First-principles data

Crystal  Space group  Functional  Fermi-level density of states [per eV per atom]
MgHfAu2  Fm-3m, no. 225  DFT-r2SCAN  0.48